Simulation summary

With r2SCAN meta-GGA, we obtain for Y4Ni3Si (Pmm2) a mean specific surface energy of the Wulff polyhedron of 1.13 J/m², a surface area fraction of the dominant form on the equilibrium crystal shape of 47 %, a flatness of the equilibrium crystal shape of 1.27, an elongation of the Wulff polyhedron of 1.03, a sphericity of the Wulff shape of 0.90 and a formation energy of a 5-nanometer particle of -0.311 eV/atom.

Calculations on the (01-11) surface of Ni25Si9 (P-3) (no spin) with r2SCAN meta-GGA yield a surface energy per unit area of 2.32 J/m².

With r2SCAN meta-GGA, we obtain for CrNi14Si (Pmmm) a cell volume per atom of 10.7 A^3/atom.

Calculations on the (1 1 2) ScTiRu4AlSi surface (P4/mmm) with r2SCAN meta-GGA yield a work function of 4.40 eV.

With HSE06 hybrid DFT, we obtain for CaLaAl3O7 (P21) a cell volume per atom of 13.1 A^3/atom.

Calculations on the (01-12) Ba3Ta2VO9 surface (P-3m1) (slab: large) with the study of adsorption in HSE06+D4 (starting from r2SCAN's structures) yield an adsorption energy E_ads of CO calculated using HSE06 with the D4 dispersion correction of -1.08 eV.

Calculations on Pd4PbP8 (P-1) with r2SCAN meta-GGA yield a cell volume per atom of 18.8 A^3/atom.

Calculations on Hf3Ti3C2N3 (P2_1/m) with r2SCAN meta-GGA yield a cell volume per atom of 11.9 A^3/atom.

Calculations on OsAs2Se (Pnnm) with r2SCAN meta-GGA yield a density of 9.34 g/cm3, an E_hull (compound itself excluded from the hull) of 167 meV/atom and a cohesion energy of 4.20 eV/atom.

With r2SCAN meta-GGA, we obtain for Hf3Nb2Sb3 (P4/nmm) a net spin moment of 0.00 μB per atom.

With HSE06 hybrid DFT, we obtain for RbCu2Al3O6 (R-3m) a computed band-gap energy of 2.84 eV.

Calculations on Na2Si2O5 (Pbam) with r2SCAN meta-GGA yield a density of 2.68 g/cm3, an E_hull (compound itself excluded from the hull) of 108 meV/atom and a cohesion energy of 5.47 eV/atom. In the lab, Na2Si2O5 (natrosilite (β), P21/c) shows a density of 2.48 g/cm³ (measured specific gravity).